DFT results

| Formula | Space group | System | Method | Remark | ⁶⁹Ga A-tensor eigenvalue of least magnitude [MHz] | ⁶⁹Ga principal hyperfine coupling constant (second largest in magnitude) [MHz] | Principal value of A(⁶⁹Ga) with the greatest magnitude [MHz] |
|---|---|---|---|---|---|---|---|
| GaN | - | Fe(Ga)–Li(i) pair, charge 0, spin 2, about Cs symmetry, nucleus: Ga with 4 N at 1.91 to 1.97 Å, 3.19 Å from the atom with the most spin | HSE06 hybrid DFT | the isotropic part lacks core polarization | 8.02 | 8.70 | 10.8 |
| zinc-blende GaAs | F-43m | N on As's site next to Sn on Ga's site, charge 0, spin 1/2, about C3v symmetry, nucleus: Ga with 4 As at 2.45 to 2.46 Å, 6.47 Å from the atom with the most spin, mean of 3 alike | HSE06 hybrid DFT | the isotropic part lacks core polarization | 79.3 | 81.1 | 93.4 |
| β-Ga2O3 | - | Ca(Ga)–Ge(Ga) pair, charge +1, spin 1/2, on the Ga site with 4 O at a mean 1.84 Å and the Ga site with 6 O at a mean 2.00 Å, about C1 symmetry, nucleus: Ga with 6 O at 1.94 to 2.09 Å, 4.4 Å from the atom with the most spin | HSE06 hybrid DFT | the isotropic part lacks core polarization | -6.63 | -8.60 | -8.86 |
| GaP | - | N(P)–V(Ga) pair, charge -2, spin 1/2, about C1 symmetry, nucleus: Ga with 4 P at 2.37 to 2.41 Å, 5.58 Å from the atom with the most spin | HSE06 hybrid DFT | the isotropic part lacks core polarization | 32.6 | 35.2 | 60.7 |
| bixbyite In2O3 | - | Ga(In)–N(O) pair, charge +3, spin 1, on the In site with 6 O at a mean 2.19 Å, about C1 symmetry, nucleus: Ga with 4 O at 1.89 to 1.97 Å and 1 N at 2.06 Å, part of the defect, 2.06 Å from the atom with the most spin | HSE06 hybrid DFT | the ground state is unsure; the isotropic part lacks core polarization | 47.5 | 47.6 | 86.4 |
| InGaZnO4 | No. 10 | Os(Ga) center, Ga and Zn ordered in rows, charge 0, spin 3/2, about Cs symmetry, nucleus: Ga with 5 O at 1.84 to 2.24 Å, 3.44 Å from the atom with the most spin, mean of 2 alike | HSE06 hybrid DFT | the isotropic part lacks core polarization | 49.4 | 49.7 | 56.3 |
| wurtzite AlN | P63mc | C on N's site next to Ga on Al's site, charge 0, spin 1/2, about C1 symmetry, nucleus: Ga with 1 C at 1.93 Å and 3 N at 1.95 to 1.96 Å, part of the defect, 1.93 Å from the atom with the most spin | HSE06 hybrid DFT | the isotropic part lacks core polarization | -96.9 | -102 | -104 |